Task: estimate the r2SCAN result for Li2Pb(OH)6 [No. 14].
Answer: electron effective mass along the b axis 0.58 m₀, conduction-band effective mass along a 0.63 m₀ and me* (⊥ ab) 0.80 m₀

Q: What does r²SCAN+rVV10 give for Cs3Y2Br9 [R-3c]?
A: The electron eff. mass (ab plane) is 14 m₀ and the electron effective mass me* along the c direction is 1.8 m₀.